Simulation summary

gas-phase electron–GaClBr2 collision process yielding the GaClBr⁺ fragment ion, a neutral Br atom and 2 free electrons
functional: PBE0-D3(BJ)//ωB97X-D3(BJ)
remark: not checked against measurements
thermodynamic energy threshold E_thr at 0 K: 11.49 eV

gas-phase dissociative electron attachment e⁻ + W(NtBu)(NMe2) → W(NMe2) + NtBu⁻
functional: r²SCAN-D4//ωB97X-D3(BJ)
remark: not checked against measurements; a ground state's spin is unsure
thermodynamic energy threshold E_thr at 0 K: 5.25 eV

gas-phase dissociative ionization e⁻ + GeMe2Et → GeMe2 + C2H5⁺ + 2 e⁻
functional: PBE0-D3(BJ)//ωB97X-D3(BJ)
remark: not checked against measurements; a structure keeps a stray imaginary mode
thermodynamic energy threshold E_thr at 0 K: 10.10 eV

the gas-phase dissociative electron attachment e⁻ + Si2HCl5 → Si(SiCl3)Cl2⁻ + H, parent molecule: pentachlorodisilane
functional: r²SCAN-D4//ωB97X-D3(BJ)
remark: not checked against measurements
thermodynamic energy threshold E_thr at 0 K: 0.62 eV

gas-phase dissociative ionization e⁻ + SiF(NMe2)3 → SiF(NMe2)2⁺ + NMe2 + 2 e⁻
functional: r²SCAN-D4//ωB97X-D3(BJ)
remark: not checked against measurements
thermodynamic energy threshold E_thr at 0 K: 9.92 eV

the gas-phase dissociative ionization e⁻ + SiF2(NHtBu) → SiF(NHtBu)⁺ + F + 2 e⁻
functional: B2GP-PLYP-D3(BJ)//ωB97X-D3(BJ)
remark: not checked against measurements
thermodynamic energy threshold E_thr at 0 K: 13.13 eV

electron-induced heterolytic cleavage SbClBr2 → SbBr2⁺ + Cl⁻ in the gas phase
functional: B2GP-PLYP-D3(BJ)//ωB97X-D3(BJ)
remark: not checked against measurements
thermodynamic energy threshold E_thr at 0 K: 7.79 eV

gas-phase dissociative electron attachment e⁻ + TaCl4(NEt2) → TaCl4 + NEt2⁻
functional: r²SCAN-D4//ωB97X-D3(BJ)
remark: not checked against measurements
thermodynamic energy threshold E_thr at 0 K: 2.58 eV